compound	space group	case	functional	remark	¹⁷⁷Hf HFC principal value Aii (lowest in magnitude) [MHz]	¹⁷⁷Hf A-tensor eigenvalue of intermediate magnitude [MHz]	¹⁷⁷Hf HFC principal value Aii (greatest in magnitude) [MHz]
monoclinic HfO2	P21/c	Ca on Hf's site next to Nb on Hf's site, charge 0, spin 1/2, about C1 symmetry, nucleus: Hf with 7 O at 2.04 to 2.20 Å, 2.09 Å from the atom with the most spin	HSE06 hybrid DFT	this charge is never the stable one; the isotropic part lacks core polarization	-20.2	-21.6	-23.3
hafnium silicate	I4_1/amd	substitutional phosphorus on the silicon site next to an oxygen vacancy (P_Si–V_O), charge 0, spin 1/2, about Cs symmetry, nucleus: Hf with 7 O at 2.11 to 2.26 Å, with the most spin	HSE06 hybrid DFT	hardly checked against measurements for such a metal; this charge is never the stable one; the orbital term is left out, and may be large; the isotropic part lacks core polarization	70.7	86.4	111
HZO	Pc	substitutional tungsten on the hafnium site next to substitutional yttrium on the zirconium site (W_Hf–Y_Zr), polar orthorhombic phase, Hf and Zr in alternate (001) planes, charge -1, spin 1, about C1 symmetry, nucleus: Hf with 7 O at 2.03 to 2.26 Å, 3.48 Å from the atom with the most spin	HSE06 hybrid DFT	hardly checked against measurements for such a metal; the isotropic part lacks core polarization	5.27	5.61	6.25